Calculated properties

* Bi₂PoSe₂ (space group R3m), atomically thin sheet, 1L: TASK computed smallest direct gap 1.668 eV
* Cs₂CaCd₂S₄(010) surface (space group C2/m), 4.2-Å-thick slab: HSE06 hybrid DFT computed smallest direct gap 2.753 eV
* ordered Cd₀.₅Zn₀.₅S(110) surface (space group Pmc2₁), 10.2-Å-thick slab: HISS computed smallest direct gap 3.279 eV
* Al5PAsSb3 (space group R3m), (11-20) surface, 8.4 Å film: HSE06 hybrid DFT computed smallest direct gap 1.776 eV